Calculations on tetragonal Ta₄Mo₃ intermetallic (space group I4/mmm) with r2SCAN meta-GGA yield an interband ε2 (0.5 eV) of 68, an interband ε2 (0.75 eV) of 39, an interband ε2 (1 eV) of 23, an interband ε2 (1.25 eV) of 16, an interband ε2 (1.5 eV) of 15 and an interband ε2 (2 eV) of 22.

With r2SCAN meta-GGA, we obtain for La4RhIn12 (space group Im-3m) an interband ε2 (3 eV) of 9.9 and an interband ε2 (5 eV) of 8.9.